First-principles data

Compound	System	Theory	Remark	Result
amorphous Si3N4 with 4.3×10¹⁴ cm⁻² NH2 and 4.3×10¹⁴ cm⁻² NH	reaction N-H* + Y(MeCp)3 → N-Y(MeCp)2* + MeCpH (Y(MeCp)3 = tris(methylcyclopentadienyl)yttrium), 1.16 nm² cell, gas at 10 Pa	transition-state theory on rev-vdW-DF2//r²SCAN+rVV10	this method missed its lab check on sticking probabilities; its edge-sharing tetrahedra may be unusually reactive; one patch of a glass that a learned potential made; the reference surface relaxed to a lower form; the slab has a lower form	log10(net TOF / s⁻¹) at 150 °C, without competing reactions 0.0; log10(net TOF / s⁻¹) at 250 °C, without competing reactions -0.5; log10(net TOF / s⁻¹) at 350 °C, without competing reactions -0.8; log10(net TOF / s⁻¹) at 450 °C, without competing reactions -1.0
bare Ru(0001)	trihydrido(trimethylamine)aluminium adsorbed on a full inhibitor layer of butanethiol (bound by BuSH → C4H9S* + ½ H2; 5.7 per nm²), 1.57 nm² cell	optB88-vdW//r²SCAN+rVV10	not checked against measurements	energy of molecular adsorption, with negative values meaning bound -0.43 eV
W(110) (clean surface)	reaction Mo(CO)6 → Mo(CO)6* (between the inhibitors) at a full inhibitor layer of (dimethylamino)dimethyl(octyl)silane (bound by SiMe2(nOct)(NMe2) → SiC11H26N* + CH3*; 1.3 per nm²), 1.48 nm² cell	rev-vdW-DF2//r²SCAN+rVV10	not checked against measurements; the inhibitors move aside, over an unknown barrier	energy change of reaction from isolated reactants to adsorbed products -3.18 eV
(2×1)-reconstructed Si0.5Ge0.5(100) with each dimer atom capped by one H	reaction Si-H* + MoOCl4 → Si-Cl* + MoHOCl3, 1.22 nm² cell, gas at 10 Pa	transition-state theory on rev-vdW-DF2//r²SCAN+rVV10	this method missed its lab check on sticking probabilities; a higher saddle may lie on the way; a lower path may exist; an electron probably moves on adsorption; one random arrangement of the alloy	lg(k/s⁻¹) for the reaction starting from the adsorbed state, 250 °C 3.8
bare TiN(100)	reaction [C4H6O2]H* + RuO4 → [C4H6O2]ORuO2(OH)* at a full inhibitor layer of butanoic acid (bound by nPrCOOH → C4H7O2* + ½ H2; 5.6 per nm²), 1.78 nm² cell	rev-vdW-DF2//r²SCAN+rVV10	not checked against measurements; an unconfirmed saddle; its electronic state is in doubt; the adsorbed precursor is ionized, so this holds only at about one per cell	surface reaction barrier starting from the adsorbed state 1.48 eV
α-cristobalite SiO2(101) with 4.9 Cl per nm²	reaction Cl* + MoOCl4 → MoOCl5* (bound by one of its O in the place of that Cl), 1.63 nm² cell	optB88-vdW//r²SCAN+rVV10	not checked against measurements	energy change of reaction from isolated reactants to adsorbed products -0.39 eV
Co(0001) (clean surface)	HfCl4 adsorbed on a full inhibitor layer of butylphosphonic acid (bound by BuPO3H2 → PC4H10O3* + ½ H2; 5.4 per nm²), 1.47 nm² cell, gas at 10 Pa	transition-state theory on rev-vdW-DF2//r²SCAN+rVV10	not checked against measurements; with estimated vibrations	log₁₀ of the equilibrium fractional surface coverage of the undissociated molecule at 250 °C, reactions excluded -10.6
bare Mo(110)	reaction [C4H9S]* + MoO2(acac)2 → acac* + [C4H9S]MoO2(acac) (MoO2(acac)2 = bis(acetylacetonato)dioxomolybdenum) at a full inhibitor layer of butanethiol (bound by BuSH → C4H9S* + ½ H2; 5.9 per nm²), less one molecule per cell,, 1.54 nm² cell, gas at 10 Pa	transition-state theory on optB88-vdW//r²SCAN+rVV10	not checked against measurements; from a constrained structure, not a true saddle; the top may be a constrained point on the way into the layer; with estimated vibrations	lg(k/s⁻¹) for the reaction starting from the adsorbed state, 250 °C -18.7
pristine C54-TiSi2(001)	reaction Ru(C6H6)(chd) → C12H13Ru* + H* (by C-H scission; Ru(C6H6)(chd) = (benzene)(1,3-cyclohexadiene)ruthenium), 1.57 nm² cell, gas at 10 Pa	transition-state theory on rev-vdW-DF2//r²SCAN+rVV10	this method missed its lab check on sticking probabilities; a higher saddle may lie on the way; the slab has a lower form	log10 of the reverse rate constant in s⁻¹ at 250 °C 9.4; log10 of the reaction probability at 250 °C 0.0
Si(100)(2×1) saturated with one NH2/H pair per dimer (all NH2 on one side of the row)	reaction Si-H* + RuCp2 → Si-Ru(C5H5)* + CpH (RuCp2 = bis(cyclopentadienyl)ruthenium), 1.18 nm² cell	HSE06-D3(BJ)//r²SCAN+rVV10 with a ωB97M-V cluster correction	not checked against measurements	energy change of reaction from isolated reactants to adsorbed products 1.70 eV; reaction energy between isolated reactants and isolated products 1.78 eV; desorption energy of the gaseous by-product 0.07 eV
(0001)-oriented 4H-SiC whose topmost Si atoms each carry one chemisorbed H	bis(ethylbenzene)molybdenum adsorbed, 0.98 nm² cell	transition-state theory on optB88-vdW//r²SCAN+rVV10	not checked against measurements; a structure isn't fully relaxed; crowded by its periodic images; on the hexagonally stacked one of this polytype's two terraces	Arrhenius desorption activation energy of the intact molecule at 250 °C 0.92 eV; base-10 logarithm of the rate constant for desorption of the intact molecule in s⁻¹ at 150 °C 6.7; base-10 logarithm of the rate constant for desorption of the intact molecule in s⁻¹ at 250 °C 8.8; base-10 logarithm of the rate constant for desorption of the intact molecule in s⁻¹ at 350 °C 10.2; base-10 logarithm of the rate constant for desorption of the intact molecule in s⁻¹ at 450 °C 11.2
bare cubic TaN(100), distorted	reaction Mo(C6H6)2 → Mo(C6H6)* + C6H6*, 1.54 nm² cell	r²SCAN+rVV10	this method missed its lab check on barriers; a structure isn't fully relaxed; from a constrained structure, not a true saddle; the ideal slab's distortion is peculiar to this cell	TS energy relative to separated reactants -1.13 eV
Ta(110) (clean surface)	MoCl5 adsorbed, 1.23 nm² cell	r²SCAN+rVV10	a lower, reacted state exists	nearest-neighbor distance from the molecule's Mo to surface Ta 2.63 Å
amorphous MoO3 with 4.1 OH per nm² (a model of molybdenum's native oxide), carrying the product of O-H* + MoOF4 → O-MoOF3* + HF	reaction MoOF3* + H2 → MoHOF2* + HF, 1.46 nm² cell, gas at 10 Pa	transition-state theory on rev-vdW-DF2//r²SCAN+rVV10	not checked against measurements; from a constrained structure, not a true saddle; one patch of a glass that a learned potential made; the precursor's own reaction is doubtful; with estimated vibrations	log10(net TOF / s⁻¹) at 150 °C, without competing reactions -12.6; log10(net TOF / s⁻¹) at 250 °C, without competing reactions -9.5; log10(net TOF / s⁻¹) at 350 °C, without competing reactions -7.3; log10(net TOF / s⁻¹) at 450 °C, without competing reactions -5.7
bare Cu(111)	reaction Hf(MeCp)2Me(OMe) → Hf(MeCp)2(OMe)* + Me* (Hf(MeCp)2Me(OMe) = methoxo(methyl)bis(methylcyclopentadienyl)hafnium) at a full inhibitor layer of butylphosphonic acid (bound by BuPO3H2 → PC4H10O3* + ½ H2; 5.4 per nm²), 1.48 nm² cell, gas at 10 Pa	transition-state theory on r²SCAN+rVV10	not checked against measurements; a surface atom is drawn up, over an unknown barrier; from a constrained structure, not a true saddle; the inhibitors move aside, over an unknown barrier; the top may be a constrained point on the way into the layer; with estimated vibrations	log10 A (s⁻¹), reaction from the adsorbed state, 250 °C 11.6
amorphous HfO2 film surface with an areal OH density of 6.7/nm²	(dimethylamino)dimethyl(3,3,3-trifluoropropyl)silane adsorbed, 1.19 nm² cell	transition-state theory on optB88-vdW//r²SCAN+rVV10	not checked against measurements; one patch of a glass that a learned potential made	Arrhenius desorption activation energy of the intact molecule at 250 °C 1.30 eV; base-10 logarithm of the rate constant for desorption of the intact molecule in s⁻¹ at 150 °C 4.7; base-10 logarithm of the rate constant for desorption of the intact molecule in s⁻¹ at 250 °C 7.6; base-10 logarithm of the rate constant for desorption of the intact molecule in s⁻¹ at 350 °C 9.6; base-10 logarithm of the rate constant for desorption of the intact molecule in s⁻¹ at 450 °C 11.1
model Ru native oxide: disordered RuO2 overlayer on Ru(0001), 3.8 OH per nm²	reaction C3H9OSi* + H2O → C3H10OSi + OH* at a full inhibitor layer of (dimethylamino)trimethylsilane (bound by SiMe3(NMe2) + H* → SiC3H9* + C2H7N; 2.5 per nm²), 1.57 nm² cell, gas at 10 Pa	transition-state theory on rev-vdW-DF2//r²SCAN+rVV10	r2SCAN+rVV10 missed its lab check on layers' densities and losses; a higher saddle may lie on the way; its electronic state is in doubt; one patch of a glass that a learned potential made	activation energy of the reaction from the adsorbed state, from the local Arrhenius slope at 250 °C 1.07 eV; lg(k/s⁻¹) for the reaction starting from the adsorbed state, 250 °C 2.6; log10 of the reaction probability at 250 °C -8.1
hydroxylated hexagonal La2O3(0001) slab with a surface OH concentration of 10.0 nm⁻²	MoO2Cl2 adsorbed, 1.20 nm² cell	transition-state theory on ωB97M-V//r²SCAN+rVV10	not checked against measurements; includes a surface proton's move; the slab has a lower form; the surface has many forms, and lower ones may exist	Arrhenius desorption activation energy of the intact molecule at 250 °C 2.97 eV; base-10 logarithm of the rate constant for desorption of the intact molecule in s⁻¹ at 150 °C -16.5; base-10 logarithm of the rate constant for desorption of the intact molecule in s⁻¹ at 250 °C -9.7; base-10 logarithm of the rate constant for desorption of the intact molecule in s⁻¹ at 350 °C -5.1; base-10 logarithm of the rate constant for desorption of the intact molecule in s⁻¹ at 450 °C -1.8
clean, unfunctionalized surface of amorphous Al2O3	inhibitor layer of (dimethylamino)trimethylsilane (bound by SiMe3(NMe2) → SiC4H12N* + CH3*), 1.11 nm² cell	rev-vdW-DF2//r²SCAN+rVV10	r2SCAN+rVV10 missed its lab check on layers' densities and losses; one more molecule would fit; one patch of a glass that a learned potential made	saturation density of molecules, until sites are exhausted or further molecules bind over 0.6 eV more weakly than the first 0.9 molecules per nm²
NiSi(010) without adsorbates, in the Pnma convention that takes b as the shortest axis	MoO2Cl2 adsorbed on a full inhibitor layer of butanethiol (bound by BuSH → C4H9S* + H*; 4.4 per nm²), less one molecule per cell,, 1.13 nm² cell, gas at 10 Pa	transition-state theory on r²SCAN+rVV10	not checked against measurements; it binds more strongly between the inhibitors; the reference layer relaxed to a lower form; the slab has a lower form; with estimated vibrations	log₁₀ of the equilibrium fractional surface coverage of the undissociated molecule at 400 °C, reactions excluded -8.2
bare Rh(111)	reaction [C4H9S]* + MoO2Cl2 → Cl* + [C4H9S]MoO2Cl at a full inhibitor layer of butanethiol (bound by BuSH → C4H9S* + ½ H2; 7.0 per nm²), less one molecule per cell,, 0.99 nm² cell, gas at 10 Pa	transition-state theory on optB88-vdW//r²SCAN+rVV10	not checked against measurements; from a constrained structure, not a true saddle; its electronic state is in doubt; r2SCAN+rVV10's magnetism here may be an artefact; the reference layer relaxed to a lower form; the top may be a constrained point on the way into the layer; with estimated vibrations	activation energy of the reaction from the adsorbed state, from the local Arrhenius slope at 400 °C 1.93 eV; lg(k/s⁻¹) for the reaction starting from the adsorbed state, 400 °C -1.9; log10 of the reverse rate constant in s⁻¹ at 400 °C 11.9; log10 of the reaction probability at 400 °C -13.3